orthorhombic Ge2NbSi2Ta [Amm2]
functional: HSE06 hybrid DFT
mean density of states in a window of roughly ±0.2 eV centred on EF: 0.262 states/eV per atom

LaSc2NS2 [P-3m1]
functional: r2SCAN meta-GGA
atomic volume: 17.5 Å³/atom